Calculated properties

Compound  Space group  Functional  Calculated VBM–CBM gap [eV]
ZrMg2Ga  I4/mmm  WC  0.00